| compound | symmetry | method | net magnetization [μ_B/atom] |
|---|---|---|---|
| tetragonal intermetallic Mn2Co4ZnIn | #123 | r2SCAN meta-GGA | 1.44 |
| Co3PtNi3 | P63/m | r2SCAN meta-GGA | 1.20 |